Simulation summary

LDA (VWN) predicts that a (110) film of IrAl (about 11 Å thick, with Pt for the outermost Al) (remark: doubtful) has a density of states within about 0.2 eV of the Fermi level of 0.555 states/eV per atom. DFT (PBE) predicts that 1T-PtSe2 (P-3m1) has a density of states within about 0.2 eV of the Fermi level of 0.233 states/eV per atom.